Calculated properties

DFT-r2SCAN predicts that Ba2InRuO6 [Fm-3m] has a largest atomic moment of 1.56 μB, a magnetisation of 0.00 T and a lead of parallel spins over the best other order of -28 meV per magnetic atom. r²SCAN+D4 predicts that PH4Cl [P63mc] has a formation energy of -0.27 eV per atom. In experiments on PH4Cl (phase not stated), the formation enthalpy is -145.2 kJ/mol (298.15 K). DFT-HSE06 predicts that RbK3S2 [P-4m2] has a formation energy of -1.13 eV per atom. r²SCAN+rVV10 predicts that BiScSe3 [P2/m] has a formation energy of -1.15 eV per atom. r²SCANh gives Sr2TiMoO6 [I4/m] a density of 5.64 g/cm³. r²SCAN+U predicts that Sr2CrRuO6 [P4/mmm] has a largest atomic moment of 2.23 μB, a magnetisation of 0.00 T and a lead of parallel spins over the best other order of -248 meV per magnetic atom. DFT-PBE predicts that Ba3BiO [Pm-3m] has a volume of 32.9 Å³ per atom. DFT-r2SCAN predicts that NiIn2Sn [P-3m1] has a bulk modulus of 74 GPa. DFT-r2SCAN gives YTi2Si2 [I4/mmm] a volume of 18.5 Å³ per atom. r²SCAN+rVV10 predicts that Cs2TeI4 [P4/mmm] has a net magnetic moment of 0.00 μB per atom. DFT-HSE06 predicts that Ca2PbF6 [P-62m] has a net magnetic moment of 0.00 μB per atom. r²SCAN+U predicts that MnNbO4 [P-1] (element: H) has a mean binding energy of H in the voids of 0.98 eV per atom, a swelling on filling with H of 4.9 % and a H atoms taken up per formula unit of 0.5. r²SCAN+rVV10 gives In2Al3P5 [I-4m2] a volume of 22.3 Å³ per atom. DFT-r2SCAN gives Rb8Fe2Au7As2 [I4/mmm] a density of 6.52 g/cm³, an energy above competing phases of 94 meV/atom, a cohesive energy of 2.69 eV/atom and a states at Fermi level of 0.10 per eV per atom. PBEsol against the same mixture gives K2TiSiO5 [C2/m] (compare: mixture) an energy in PBEsol above the mixture of its competing phases of 31 meV per atom. DFT-PBE gives LaTiO3Se [C2/m] a formation energy of -2.79 eV per atom. DFT-PBE predicts that Zr2NCl2 [P-3m1] has a volume of 20.2 Å³ per atom. r²SCAN+U gives FeRe2O8 [C2/m] a volume of 16.4 Å³ per atom. DFT-r2SCAN predicts that CaLuRu2B4 [Pmc21] has a volume of 12.1 Å³ per atom. DD-r²SCANH gives Li5AlS4 [Pmmn] an excess of the least direct gap over the band gap by DD-r2SCANH of 0.00 eV. DFT-r2SCAN predicts that Sr2CdGe [Fm-3m] has a volume of 30.0 Å³ per atom. DFT-PBE gives NbV2 [Fd-3m] a density of 7.07 g/cm³, a cohesive energy of 5.96 eV/atom and a states at Fermi level of 1.91 per eV per atom. DFT-r2SCAN gives KAuF4 [Pm-3m] a net magnetic moment of 0.00 μB per atom. DFT-r2SCAN gives CaRhGe [Pnma] a volume of 18.9 Å³ per atom. r²SCAN+U gives NaSrTiRuO6 [P-1] a volume of 11.6 Å³ per atom. DFT-PBEsol gives PdRhO4 [Cmmm] a volume of 10.5 Å³ per atom. DFT-r2SCAN predicts that thortveitite-type Cu2As2O7 has a formation energy of -1.07 eV per atom. r²SCAN+U gives FeCrO2(OH)2 [P21] a net magnetic moment of 0.00 μB per atom. DFT-PBE predicts that OsB [P-6m2] has a formation energy of -0.23 eV per atom. DFT-PBE gives Na2Au3Tl [R-3m] a density of 10.19 g/cm³, an energy above competing phases of 47 meV/atom, a cohesive energy of 2.47 eV/atom and a states at Fermi level of 0.36 per eV per atom. DFT-PBE predicts that Pt5P2 [C2/c] has a calculated band gap of 0.00 eV. r²SCAN+rVV10 gives BiTeF [P63mc] a volume of 26.9 Å³ per atom.